Simulation summary

MoGeSi in I4mm, tetragonal; MACE-MPA-0 (machine-learned potential); elastic constant C44: 127.5 GPa
In6Ga2P6AsSb in Cm; AM05; volume: 26 Å³/atom
Al4BSbAs4 in Imm2; DFT (PBEsol); volume: 22 Å³/atom
(001)-oriented rutile-type CaBr2 surface, 4.4 Å thick; SCAN (remark: doubtful: it includes the strain energy of another functional's geometry); surface energy: 0.3 J/m2
willemite-II Si3N4 in I-43d, cubic, Al replacing Si (Al_Si), 8.33% Al doping; DFT (PBEsol); net spin moment of the cell: 1 μB; largest spin moment on one atom: 0.060 μB
Si2C3, (001) film, thickness ≈ 8 Å, Sn substituted for the outermost Si; DFT (PBE); density of states within about 0.2 eV of the Fermi level: 0.192 states/eV per atom
(110)-oriented rock salt PbSe surface in Fm-3m, cubic, 8.7 Å thick; DFT (PBE); electron affinity: 3.6 eV [observed: PbSe (Fm-3m): electron affinity 4.2 eV]
Mo4Se5S3 in P1, neutral Se-on-S antisite (site 1 of 3), 24-atom cell, from the pure elements; PBE+D3(BJ) (remark: doubtful: it relaxed to a cell whose proportions differ from the given one's by over 8%); formation energy: 0.5 eV
In2GaSb2As in Imm2, (100) surface, 8.8 Å film; DFT-LDA; electron affinity: 3.9 eV
Ge15P in Fmm2, orthorhombic, mid pair; DFT (PBEsol); shortest distance between the two P atoms: 4.287 Å
(010)-oriented W3Mo2 surface in Fmmm, orthorhombic, 8.9 Å thick; DFT (PBEsol); mean distance to the nearest neighbour: 2.659 Å; distance between the film's outermost nuclei: 6.556 Å; shortest distance between two atoms: 2.646 Å
(11-20)-oriented Al3As2Sb surface in P3m1, trigonal, 4.1 Å thick; DFT (PBE); ionization potential: 5.4 eV
(100)-oriented C16 Al2Cu surface, 8.9 Å thick; PW91; work function: 4.2 eV
2H-CuAlO2 in P6_3/mmc, hexagonal, neutral interstitial F (F_i), 32-site supercell; DFT (PBE); largest shift of a host atom: 0.259 Å
2H-SiC; HSE06@PBE; calculated band gap: 3.2 eV [observed: band gap 3.3 eV (2H)]
(10-10)-oriented CoAl2 surface in P-3m1, trigonal, 7.1 Å thick; DFT (PBE); surface energy: 1.2 J/m2
Nb4VC2N3 in P-6m2, hexagonal, Ti replacing vanadium (Ti_V), sublattice concentration 1/4; SevenNet-0 (machine-learned potential); substitution energy: -0.6 eV
Li2SiGeO5 in Cc, monoclinic; rigid-ion Morse (force field); bulk modulus: 66 GPa
SrB6 in Pm-3m, cubic, neutral vacancy on the B sublattice (V_B), 56-atom host supercell, B-rich regime; r2SCAN meta-GGA (remark: doubtful); formation energy: 4.9 eV
Ba2ZrSnO6 in Fm-3m, cubic; DFT (PBE); electron effective mass: 0.45 m_e
α-GeS, sheet, 2L; rev-vdW-DF2 (remark: doubtful); cleavage energy: 0.5 J/m2
Zr3Ta2C5 in R-3m; PET-OMAD-S (machine-learned potential); lowest optical phonon at the zone centre (negative if imaginary): 84.34 cm⁻¹
WMo3N4 in P-3m1, trigonal; DFT (PBE); lattice constant a: 2.854 Å; lattice constant c: 11.45 Å
AuSe in C2/m; DFT (PBE); density of states within about 0.2 eV of the Fermi level: 0.171 states/eV per atom; mean Fermi velocity: 5.172 10⁵ m/s
wurtzite SiGe in P63mc, neutral Ge-on-Si antisite, 36-atom cell; r2SCAN meta-GGA; mean outward shift of the defect site's first shell of neighbours: 0.038 Å; largest shift of a host atom: 0.042 Å
GaAlN2, (11-20) film, about 8 Å thick; DFT (PBE); ionization potential: 5.7 eV
CdSn2Te3 in P-3m1, trigonal, neutral Te-on-Cd antisite defect (Te_Cd), pure-element reservoirs, 24-atom supercell; PET-OMAD-S (machine-learned potential); formation energy: 1.0 eV
(110)-oriented Na2CdPb surface in F-43m, cubic, 8.0 Å thick; r2SCAN meta-GGA; calculated band gap: 0.0 eV
Li2FeNiO4 in I-4m2, tetragonal; DFT (PBEsol) (remark: doubtful); density of states within about 0.4 eV of the Fermi level: 0.530 states/eV per atom; spin polarisation near the Fermi level: -39.95 %
(001)-oriented InBi surface in P4/nmm, tetragonal, 5.0 Å thick; DFT-LDA (remark: doubtful: it includes the strain energy of another functional's geometry); surface energy: 0.4 J/m2
TaNbC2 in P-6m2, hexagonal; PET-OMat-S (machine-learned potential); volume: 11 Å³/atom
CdZnS2 in P3m1, trigonal, neutral vacancy on the Zn sublattice (V_Zn), 36-site supercell; r2SCAN meta-GGA (remark: doubtful: the moment doesn't fit the electron count, so bands are partly filled on this k-mesh); net spin moment of the cell: 1.5 μB; largest spin moment on one atom: 0.178 μB